Calculated properties

We ran PBEsol + Landauer transport on P substituting for Ni at the Σ7 (321)[-111] symmetric tilt grain boundary in CsCl-type NiAl (3.26 solute atoms per nm²) (remark: the same calculation in r2SCAN missed its lab check on pure metals' clean boundaries; the solute changed the boundary's structure; may not be converged) and found that its segregation-induced change in GB specific resistance is 0.439 fΩ m², its Sharvin-corrected specific resistance is 1.15 fΩ m², its mean probability of electron backscattering at the interface is 54.6 % and its Landauer conductance per unit area is 0.4760 ×10¹⁵ S/m².

We ran PBEsol + spin-orbit coupling + Landauer transport on H at the Σ7 (321)[-111] symmetric tilt grain boundary in fcc Ir (interstitial, 1.21 solute atoms per nm²) (remark: the same calculation in r2SCAN missed its lab check on pure metals' clean boundaries; may not be converged) and found that its segregation-induced change in GB specific resistance is -0.024 fΩ m², its Sharvin-corrected specific resistance is 0.719 fΩ m², its mean probability of electron backscattering at the interface is 57.9 % and its Landauer conductance per unit area is 0.8052 ×10¹⁵ S/m².

When Ni substituting for Al at the Σ5 (310)[001] symmetric tilt grain boundary in θ-CuAl2 (1.1 solute atoms per nm²) is calculated with r2SCAN + Landauer transport (remark: this method missed its lab check on pure metals' clean boundaries; may include another fault beside the boundary; may not be converged), the segregation-induced change in GB specific resistance is 0.070 fΩ m², the Sharvin-corrected specific resistance is 0.572 fΩ m², the mean probability of electron backscattering at the interface is 34.7 % and the Landauer conductance per unit area is 0.6054 ×10¹⁵ S/m².

When Zn at the coherent twin boundary of a Σ3 (111)[1-10] symmetric tilt bicrystal of fcc Rh (dopant on Rh site, 1.33 dopant atoms/nm²) is calculated with PBEsol + Landauer transport (remark: the same calculation in r2SCAN missed its lab check on pure metals' clean boundaries; may not be converged), the segregation-induced change in GB specific resistance is 0.0751 fΩ m², the Sharvin-corrected specific resistance is 0.153 fΩ m², the mean probability of electron backscattering at the interface is 25.2 % and the Landauer conductance per unit area is 1.645 ×10¹⁵ S/m².

When the S-doped (11-23)[1-100] symmetric tilt grain boundary in hcp Ru (dopant on Ru site, 1.21 dopant atoms/nm²) is calculated with PBEsol + Landauer transport (remark: the same calculation in r2SCAN missed its lab check on pure metals' clean boundaries; may not be converged), the segregation-induced change in GB specific resistance is 0.030 fΩ m², the Sharvin-corrected specific resistance is 0.678 fΩ m², the mean probability of electron backscattering at the interface is 54.0 % and the Landauer conductance per unit area is 0.7960 ×10¹⁵ S/m².

When Co_Al substitutional defect at the Σ11 (113)/[1-10] symmetric tilt GB in L1₂ Al3Sc (1.81 solute atoms/nm²) is calculated with LDA + Landauer transport (remark: the same calculation in r2SCAN missed its lab check on pure metals' clean boundaries; the solute hardly binds there; the solute's site lies off the boundary plane; what a magnetic solute adds depends strongly on the functional; the functionals differ on the solute's moment; may not be converged; its magnetic state is unsure), the segregation-induced change in GB specific resistance is 0.16 fΩ m², the Sharvin-corrected specific resistance is 1.87 fΩ m², the mean probability of electron backscattering at the interface is 51.8 % and the Landauer conductance per unit area is 0.2767 ×10¹⁵ S/m².

When F at the Σ3 (112)[1-10] symmetric tilt grain boundary (coherent twin) in bcc W (substituting for W, 8.13 solute atoms per nm²) is calculated with r2SCAN + Landauer transport (remark: this method missed its lab check on pure metals' clean boundaries; the solute changed the boundary's structure; may not be converged), the segregation-induced change in GB specific resistance is 1.35 fΩ m², the Sharvin-corrected specific resistance is 2.35 fΩ m², the mean probability of electron backscattering at the interface is 66.3 % and the Landauer conductance per unit area is 0.2826 ×10¹⁵ S/m².

We ran r2SCAN + Landauer transport on the (011) twin boundary in MnP-type NiSi with interstitial oxygen (1.51 solute atoms/nm²) (remark: this method missed its lab check on pure metals' clean boundaries; may not be converged) and found that its segregation-induced change in GB specific resistance is 0.59 fΩ m², its Sharvin-corrected specific resistance is 2.43 fΩ m², its mean probability of electron backscattering at the interface is 57.8 % and its Landauer conductance per unit area is 0.2376 ×10¹⁵ S/m².

We ran LAK + Landauer transport on Sc at the Σ5 (001) twist grain boundary in fcc Cu (substituting for Cu, 3.13 solute atoms per nm²) (remark: the same calculation in r2SCAN missed its lab check on pure metals' clean boundaries; may not be converged) and found that its segregation-induced change in GB specific resistance is 0.233 fΩ m², its Sharvin-corrected specific resistance is 0.389 fΩ m², its mean probability of electron backscattering at the interface is 30.0 % and its Landauer conductance per unit area is 0.7716 ×10¹⁵ S/m².

When Ti substituting for Al at the Σ9 (221)[1-10] symmetric tilt grain boundary in CsCl-type RuAl (3.75 solute atoms per nm²) is calculated with LAK + Landauer transport (remark: the same calculation in r2SCAN missed its lab check on pure metals' clean boundaries; the solute hardly binds there; the solute's site lies off the boundary plane; may not be converged), the segregation-induced change in GB specific resistance is 0.147 fΩ m², the Sharvin-corrected specific resistance is 1.05 fΩ m², the mean probability of electron backscattering at the interface is 59.1 % and the Landauer conductance per unit area is 0.5636 ×10¹⁵ S/m².

When Ta on Si sites of the (131) twin boundary in the C54 polymorph of TiSi2 (2.74 at./nm² of solute, a < b < c) is calculated with r2SCAN + Landauer transport (remark: this method missed its lab check on pure metals' clean boundaries; may not be converged), the segregation-induced change in GB specific resistance is 0.76 fΩ m², the Sharvin-corrected specific resistance is 2.70 fΩ m², the mean probability of electron backscattering at the interface is 62.7 % and the Landauer conductance per unit area is 0.2323 ×10¹⁵ S/m².

When Ni impurity at the bcc Mo Σ5 (210)[001] symmetric tilt GB (dopant on Mo site, 1.13 dopant atoms/nm²) is calculated with LAK + Landauer transport (remark: the same calculation in r2SCAN missed its lab check on pure metals' clean boundaries; may not be converged), the segregation-induced change in GB specific resistance is -0.030 fΩ m², the Sharvin-corrected specific resistance is 0.961 fΩ m², the mean probability of electron backscattering at the interface is 52.9 % and the Landauer conductance per unit area is 0.5498 ×10¹⁵ S/m².